With r2SCAN, we obtain for the (001) surface of TiCu3 [Pmmn] a surface energy of 1.93 J/m2.
Calculations on HgPt$_2$S$_3$ [P-3m1, #164] with r2SCAN yield a shear modulus of 27 GPa and a Young's modulus of 71 GPa.
With r2SCAN, we obtain for Ag4Cu8WP3S16 [Cm] a formation energy of -0.34 eV/atom.
With r2SCAN+U, we obtain for Mg11Mn2O13 [P-1] a largest atomic moment of 4.21 μB, a magnetisation of 0.00 T and a lead of parallel spins over the best other order of -14 meV per magnetic atom.
Calculations on double perovskite Ba2NiMoO6 [Fm-3m] with r2SCAN+U yield a shear modulus of 77 GPa and a Young's modulus of 195 GPa.
Calculations on the (0001) Lu$_3$Fe$_7$Co$_2$ surface [R-3m, #166] with r2SCAN yield a work function of 3.06 eV.
With PBEsol, we obtain for Hf$_2$AlN MAX phase a volume of 15.4 Å³/atom.
With PBEsol, we obtain for CeB$_2$C$_2$ [P4/mbm, #127] a density of 5.86 g/cm³, an energy above competing phases of -20 meV/atom and a states at Fermi level of 0.92 per eV per atom.
With r2SCAN, we obtain for thorium oxide telluride [P4/nmm, #129] a formation energy of -2.90 eV/atom.
With r2SCAN, we obtain for WMn$_2$Ni$_9$ [P4/mmm, #123] a plasma frequency along a of 3.34 eV, a plasma frequency along b of 3.34 eV and a plasma frequency along c of 1.03 eV.
With r2SCAN, we obtain for YSc$_2$N$_3$ [P-3m1, #164] a formation energy of -2.05 eV/atom.
Calculations on IrSe2 [Pnma] with r2SCAN yield a bulk modulus of 117 GPa.
With r2SCAN, we obtain for a dilute Sb solute in Co8Ga [I4/mmm] a heat of solution of Sb of 0.96 eV, a heat of solution of Sb at saturation of 1.15 eV and a change of volume by one atom of Sb of 6.4 Å³.
With r2SCAN, we obtain for Tl$_5$PbBi$_2$ [Pbam, #55] a volume of 31.2 Å³/atom.
Calculations on the (010) As$_2$TeSe$_2$ surface [P2$_1$/c, #14] with r2SCAN yield a surface energy of 0.06 J/m2.
With r2SCAN, we obtain for the (20-1) Zr$_6$As$_2$O surface [C2/m, #12] a work function of 3.44 eV.
Calculations on AuSiP [R3m] with HSE06 yield a computed band gap of 1.39 eV.
With RPBE, we obtain for the (131) Rh$_5$Sn surface [Cmmm, #65] an adsorption energy of H by RPBE of -0.50 eV, an adsorption energy of OH by RPBE of 0.34 eV and an adsorption energy of H less that of OH by RPBE of -0.83 eV.
With HSE06, we obtain for CuAuTe$_4$ [P2/c, #13] a computed band gap of 0.00 eV.
Calculations on the (100) La$_4$GeSe$_3$ surface [I4/mmm, #139] with PBEsol yield a surface energy of 0.63 J/m2.
Calculations on the (001) Ca$_4$Zn$_3$Si surface [Pmm2, #25] with PBEsol yield a surface energy of 0.54 J/m2.
With r2SCAN, we obtain for CaMgTi$_2$O$_6$ [P4$_2$/nmc, #137] a shear modulus of 116 GPa and a Young's modulus of 291 GPa.
With r2SCAN, we obtain for the (111) surface of CsNbN2 [Fd-3m] a surface energy of 1.17 J/m2.
Calculations on Cu$_8$Sn$_3$TaS$_{12}$ [P1, #1] with B3LYP yield a magnetic moment of 0.04 μB/atom.